Computed values

## Co7Cu (Fm-3m)
DFT (PBEsol) results
formation energy: 0.08 eV/atom

## cubic antiperovskite K3OI
hybrid DFT (HSE06) results
formation energy: -1.31 eV/atom

## ZrMo5 (Cmmm)
hybrid DFT (HSE06) results
remark: doubtful: it includes the strain energy of another functional's geometry
formation energy: 0.00 eV/atom

## CdNaP (P6_3/mmc, hexagonal)
PET-OMat-S (machine-learned potential) results
formation energy: -0.28 eV/atom

## Mg2Sr3As4 (C2/m, monoclinic)
DFT (PBEsol) results
formation energy: -0.98 eV/atom

## PtY2P (Amm2, orthorhombic)
BEEF-vdW results
formation energy: -1.32 eV/atom

## CaNiIn2 (Cmcm)
optPBE-vdW results
formation energy: -0.39 eV/atom

## Ir2Ti6TaHf3 (R3m, rhombohedral)
vdW-DF3-opt2 results
formation energy: -0.42 eV/atom

## MgCa2Se3 (Cc, monoclinic)
r2SCAN+rVV10 results
remark: doubtful: it includes the strain energy of another functional's geometry
formation energy: -1.79 eV/atom

## NaK3Rb2O2Te (Pmm2, orthorhombic)
SevenNet-0 (machine-learned potential) results
formation energy: -1.07 eV/atom

## Ga2Cu2STe3 (C2, monoclinic)
hybrid DFT (HSE06) results
formation energy: -0.48 eV/atom

## CrRb2Br4 (I4/mmm, tetragonal)
r2SCAN+rVV10 results
formation energy: -1.77 eV/atom

## MgScCo3Ni (R3m)
r2SCAN+rVV10 results
formation energy: -0.22 eV/atom

## BaSrZn2SiAl (P3m1, trigonal)
vdW-DF2 results
formation energy: -0.40 eV/atom

## Li2SrGeS2Se2 (C2, monoclinic)
hybrid DFT (HSE06) results
formation energy: -1.31 eV/atom

## GaAuHf (F-43m, cubic)
DFT (PBEsol) results
formation energy: -0.53 eV/atom

## PdSrCl4 (I4/mcm, tetragonal)
hybrid DFT (HSE06) results
formation energy: -1.66 eV/atom

## In2S2Te (R3m, rhombohedral)
r2SCAN+SOC results
remark: doubtful: it includes the strain energy of another functional's geometry
formation energy: -0.56 eV/atom

## Sn3Ge5 (Amm2, orthorhombic)
DFT (PBEsol) results
formation energy: 0.06 eV/atom

## HfRuIrIn (F-43m)
hybrid DFT (HSE06) results
remark: doubtful: it includes the strain energy of another functional's geometry
formation energy: -0.86 eV/atom

## TaTlF6 (R-3m, rhombohedral)
DFT (PBEsol) results
formation energy: -2.95 eV/atom

## Al2Ba (Fd-3m, cubic)
DFT (PBEsol) results
formation energy: -0.26 eV/atom

## La3AgO6 (P2/m)
DFT (PBEsol) results
formation energy: -2.69 eV/atom

## SnCs2F3Br (I4mm, tetragonal)
DFT (LDA) results
formation energy: -2.45 eV/atom

## Al2In4N3Sb3 (P3m1, trigonal)
DFT (LDA) results
remark: doubtful: it includes the strain energy of another functional's geometry
formation energy: -0.03 eV/atom

## YLaSrF8 (C2, monoclinic)
DFT (r2SCAN) results
formation energy: -4.38 eV/atom

## ZnCd2MgO4 (Pmm2, orthorhombic)
DFT (LDA) results
remark: doubtful: it includes the strain energy of another functional's geometry
formation energy: -1.71 eV/atom

## Ta3ZnB8 (P6/mmm, hexagonal)
SevenNet-0 (machine-learned potential) results
formation energy: -0.48 eV/atom

## β-AgMgSb
r2SCAN+rVV10 results
remark: doubtful: it includes the strain energy of another functional's geometry
formation energy: -0.23 eV/atom

## AgZn3Mg2Sr2Si4 (Cm, monoclinic)
hybrid DFT (HSE06) results
remark: doubtful: it includes the strain energy of another functional's geometry
formation energy: -0.23 eV/atom

## BaCaZnBi2 (Cmc21)
DFT (PBEsol) results
formation energy: -0.74 eV/atom

## ZrTeH2 (R3m, rhombohedral)
MACE-MPA-0 (machine-learned potential) results
formation energy: -0.62 eV/atom